DFT results

Calculations on SiClCH3 adsorbed at the (011) face of PtSi with Si termination (axis convention b < a < c) with rev-vdW-DF2 (remark: this method missed its lab check) yield an energy of formation from CH4(g), SiH4(g), HCl(g) and H2(g) of -1.31 eV.